Computed values

DD-RSH-CAM predicts that interstitial W in cubic InP in F$\bar{4}$3m, #216 has a distance from the W atom to its nearest neighbour, P (charge +4) of 2.40 Å, a distance from the W atom to its nearest neighbour, P (charge +3) of 2.43 Å, a distance from the W atom to its nearest neighbour, P (charge +2) of 2.47 Å and a distance from the W atom to its nearest neighbour, P (charge +1) of 2.33 Å.